Crystal	System	Theory	Remark	¹⁷O NMR quadrupolar coupling parameter C_Q [MHz]	Asymmetry η$_{Q}$ of the quadrupole coupling tensor
low-density amorphous structure of InGaZnO$_{4}$ at 5.24 grams per cubic centimetre	O atom (bonded to 2 In, 1 Ga and 1 Zn at 2.03 to 2.29 Å), quenched, defect-free, sample ID 5	r2SCAN	such values missed their lab check; a learned potential made the glass	-1.86	0.49